formula	space group	system	theory	remark	result
Si dangling bond backed by two C and one N near the nitrided SiO$_2$/4H-SiC(11$\bar{2}$0) interface	-	0.6 Å into the 4H-SiC from interface 1, total charge 0, reaction: Si-H + H2O → Si-OH + H2	HISS	one path at one site in one model; not checked against measurements	E$_a$,fwd 1.28 eV; E$_{TS}$ − E$_{FS}$ 1.63 eV; energy of reaction (final minus initial state) -0.35 eV
a shorted capacitor of tetragonal (P4mm) KNbO3 (001) between Rh(001) electrodes	-	17 cation planes thick, ending in KO, fcc Rh strained to fit the film, abrupt single-domain model	TASK on r²SCAN+rVV10 geometries	the same calculation in HSE06 missed its lab check; a band edge is near the Fermi level in r2SCAN+rVV10, so carriers may spill into the film	Φ$_n$ (P pointing away from the interface) 1.03 eV; E$_C$ − E$_F$ at the interface that the polarisation points towards 0.32 eV; depth of the valence-band maximum below the electrode Fermi level (P away from the interface) 1.41 eV; φ$_{Bp}$ at the interface where P points from the film into the electrode 2.12 eV
Mo((CH3)3CN)(N(CH3)2) adsorbed on Si-terminated Mo5Si3(110)	-	-	rev-vdW-DF2	this method missed its lab check; a ligand is bound by another atom than usual	E$_{form}$ using solid Mo and CH$_4$, NH$_3$ and H$_2$ gases as references 3.27 eV
product complex of the vapor-phase ligand redistribution ScCl$_3$ + SiH$_2$I$_2$ → ScCl$_2$I + SiH$_2$ClI	-	singlet	ωB97M-V//ωB97X-D3(BJ)	not checked against measurements	enthalpy minus the summed enthalpies of the isolated reactants, all at 298 K -69.9 kJ mol⁻¹
amorphous Al$_2$O$_3$ surface with an OH density of 7.2 nm⁻²	-	reaction [C2H5S2]* + MoO2Cl2 → Cl* + [C2H5S2]MoO2Cl at a full inhibitor layer of 1,2-ethanedithiol (bound by ethanedithiol + OH* → C2H5S2* + H2O; 2.7 per nm²), 1.11 nm² cell, gas at 10 Pa	transition-state theory on r²SCAN+rVV10	not checked against measurements; in the adsorbed product the ligand only bridges to the surface; one patch of a glass that a learned potential made; the separated products may be too high; the slab has a lower form; with estimated vibrations	k$_B$ T² d ln k$_{des}$/dT for the gaseous product at 400 °C 1.12 eV; log10 of the product desorption prefactor in s⁻¹ (400 °C) 20.1; lg(k$_{des}$/s⁻¹) for gaseous product desorption, T = 400 °C 11.7
the reaction Al(CH3)2ClI* → Al(CH3)2I* + Cl* on Al-terminated γ-TiAl(110)	-	-	rev-vdW-DF2	a lower path, on which other bonds change too, may exist; a reactant or product has no intact minimum; further bonds break past the saddle	TS Al···Cl distance (bond cleavage) 3.26 Å; ν‡ (magnitude of the imaginary frequency, fixed slab) 33 cm^-1; net QTAIM charge on the adsorbate in the transition state -0.91 e; zero-point vibrational energy correction to the forward reaction barrier -0.02 eV
reaction CN* → C* + N* on Si-terminated hexagonal MoSi2(10-11)	-	-	harmonic transition-state theory on optB88-vdW//rev-vdW-DF2	the same calculation in rev-vdW-DF2 missed its lab check on barriers; a much lower path may exist	base-10 logarithm of the per-site reverse rate constant in s⁻¹ at 300 °C and unit coverages -4.5
RuAl	Pm$\bar{3}$m	Ta substituting for Al at the unstable stacking fault for [001] slip on the (110) plane	PBEsol on r²SCAN geometries	not checked against measurements; the reference site may not be converged; the straight path's top, though a path that relaxes sideways is lower	ΔE$_{seg}$ (site adjacent to the fault plane, nearest position, negative = segregation favored) 0.723 eV; segregation energy at the lowest-energy site near the fault (negative = bound) 0.000 eV
Al$_3$Sc	Pm$\bar{3}$m	Mg_Al at the (111) CTB, a mirror twin	r²SCAN (VASP)	-	net atomic charge of Mg from Bader analysis, site nearest the fault plane 1.4 e; d$_{min}$(Mg–Al) at the site closest to the fault plane 2.816 Å; Mg off-site displacement (site nearest the fault plane) 0.07 Å; net atomic charge of Mg from Bader analysis, far from the fault 1.4 e; shortest nearest-neighbour distance d(Mg–Al) at a site remote from the fault 2.903 Å; off-center displacement of Mg far from the fault 0.00 Å
amorphous In$_2$O$_3$ (a-In$_2$O$_3$)	-	In atom (bonded to 5 O at 2.06 to 2.28 Å) (the higher in coupling of 2 such), defect-free, quenched sample 4	HSE06 on r²SCAN geometries	such values missed their lab check, which had only other elements; a learned potential made the glass	¹¹⁵In C_Q 282 MHz
wurtzite ZnO	-	substitutional S on the O site, neutral, 1e20 defects/cm³	r²SCAN + T-matrix and Boltzmann transport	this method missed its lab check	mean phonon-defect scattering rate at 1.5 THz (force-constant perturbation only) 0.93 ns⁻¹; mean phonon-defect scattering rate at 2 THz (force-constant perturbation only) 5.3 ns⁻¹; mean phonon-defect scattering rate at 3 THz (force-constant perturbation only) 32 ns⁻¹; mean phonon-defect scattering rate at 4 THz (force-constant perturbation only) 25 ns⁻¹
a-GaZnO (Ga:Zn = 1:1)	-	Ga atom (bonded to 4 O; 3.49 Å from the defect) at interstitial H (charge -1; as H on metal; nearest metals Zn at 1.6 Å, Zn at 1.9 Å, Ga at 2.2 Å, Ga at 3.0 Å and Ga at 3.1 Å)	LAK on r²SCAN geometries	such values missed their lab check; a learned potential made the glass; usually not the lowest form at this charge	C_Q(⁷¹Ga) -10.2 MHz
CH$_2$C(CH)C(CH$_2$)O* + O* → CH$_2$C(C)C(CH$_2$)O* + OH* on Ru(10$\bar{1}$1)	-	-	harmonic transition-state theory on optB88-vdW//rev-vdW-DF2	the same calculation in rev-vdW-DF2 missed its lab check on barriers	log10 of the forward reaction rate per site in s⁻¹ at unit coverages and 200 °C -0.8; log10 of the forward reaction rate per site in s⁻¹ at unit coverages and 300 °C 1.7; log10 of the forward reaction rate per site in s⁻¹ at unit coverages and 400 °C 3.4; base-10 logarithm of the per-site reverse rate constant in s⁻¹ at 300 °C and unit coverages 2.7
tungstenite (WS$_2$)	P6$_3$/mmc	complex of substitutional N on the S site and substitutional Cl on the S site, 2H polytype, at the measured lattice, charge 0, C3v symmetry, local vibrational mode: the 2nd highest of 3	DFT (r2SCAN)	-	fractional contribution of the defect's nitrogen atom to the kinetic energy of the mode 0.91; squared amplitude of the normalized mass-weighted eigenvector on a Cl atom close to the defect 0.04; vibration angle of the defect's N atom with respect to the c-axis 0 degrees
InGaZnO4	P2/m	Se on O's site, Ga and Zn ordered in rows, charge +3, spin 1/2, on the O site with 1 Ga and 3 In at a mean 2.15 Å, about C1 symmetry, nucleus: In with 6 O at 2.15 to 2.27 Å, 3.2 Å from the atom with the most spin	r²SCAN on HSE06 geometries	this charge is never the stable one; the isotropic part lacks core polarization	¹¹⁵In isotropic hyperfine constant -53.2 MHz; ¹¹⁵In dipolar hyperfine coupling T (A∥ = A$_{iso}$ + 2T) -1.67 MHz
wurtzite Al$_{0.75}$Sc$_{0.25}$N with Ca on 2.08% of the cation sites and O on 2.08% of the anion sites	-	stress-free, one quasi-random Al35Sc12CaN47O cell	DFT (PBEsol)	the same calculation in r2SCAN+rVV10 missed its lab check	electromechanical coupling coefficient k_t² 18.8 %
ordered Ge$_{0.25}$Si$_{0.75}$	P$\bar{4}$m2	substitutional Fe on the Ge site, an ordered alloy, with the pure elements as reservoirs	r²SCAN with HSE06 band edges	not checked against measurements	midgap formation energy 2.44 eV; favored charge state for the Fermi level at the gap center 0.00 e
AlSb	F-43m	Sn on Al's site, charge +1, no free-carrier scattering, 1e20 defects/cm³	r²SCAN + T-matrix and Boltzmann transport	this method missed its lab check on dopants that give free carriers; the defect's scattering is probably a little low	κ$_{lat}$ at room temperature with the defect modeled as a pure force-constant perturbation 51.6 W/mK
a-InGaO (In:Ga = 1:5)	-	O atom (bonded to 1 In and 2 Ga; 3.37 Å from the defect) at an O vacancy (charge +2; the missing O was bonded to 1 In and 2 Ga; nearest metals Ga at 2.0 Å, In at 2.4 Å, Ga at 2.5 Å, Ga at 3.4 Å and Ga at 3.7 Å)	DFT (r2SCAN)	such values missed their lab check; a learned potential made the glass; the structure isn't a minimum in HSE06; includes a lasting rearrangement of the glass	¹⁷O quadrupole coupling constant (C_Q) 5.57 MHz; EFG asymmetry parameter η 0.12
HfCp(NMe2)3 adsorbed on bare Pt(111)	-	coverage 0.94 per nm², intact	r²SCAN+rVV10	-	sum of the net atomic Bader charges over the adsorbate 0.63 e; adsorbate-induced work function change -2.45 eV
homogeneous gas reaction in which Ir(CH$_2$CHCH$_2$)(CO)$_3$ oxidatively adds HCl to afford IrH(CH$_2$CHCH$_2$)Cl(CO)$_3$	-	-	transition-state theory with Eckart tunneling on r²SCAN-D4//ωB97X-D3(BJ)	the same calculation in ωB97M-V missed its lab check on rates; may be far slower at low pressure	log₁₀ of the rate coefficient in cm³ molecule⁻¹ s⁻¹ at 100 °C in the high-pressure limit -25.0; log₁₀ of the rate coefficient in cm³ molecule⁻¹ s⁻¹ at 200 °C in the high-pressure limit -22.4; log₁₀ of the rate coefficient in cm³ molecule⁻¹ s⁻¹ at 300 °C in the high-pressure limit -20.6; log₁₀ of the rate coefficient in cm³ molecule⁻¹ s⁻¹ at 400 °C in the high-pressure limit -19.4
gas-phase reaction Pt(MeCp)(CH3)3 → Pt(MeCp)(CH3) + C2H6	-	-	rev-vdW-DF2//PBE0-D3(BJ)	the same calculation in ωB97M-V missed its lab check on main-group barriers	single-step activation enthalpy at 298 K 183.6 kJ mol⁻¹
splitting of chemisorbed AlH(CH$_3$)Cl into adsorbed AlH(CH$_3$) and a chlorine adatom on Al-terminated Al$_3$Ti(110)	-	-	optB88-vdW//rev-vdW-DF2	this method puts whole depositions too far uphill	Δ$_r$E for separately adsorbed species 0.23 eV
SiH$_2$* → SiH* + H* on Ir(211)	-	-	rev-vdW-DF2	not checked against measurements	Δ$_r$E for separately adsorbed species -1.74 eV